With DFT-PBEsol, we obtain for Pd4Ni2SnGe2 (Pm) (remark: doubtful: the cell and its end members may not have kept one structure) an energy of mixing from Pd4Ni2Ge3 and Pd4Ni2Sn3 in the Amm2 structure of -10.32 meV/atom.